HfMnRbF$_{7}$ (Cm, monoclinic) by r2SCAN+U -> largest atomic moment 4.23 μB, magnetisation 0.00 T, lead of parallel spins over the best other order -8.1 meV per magnetic atom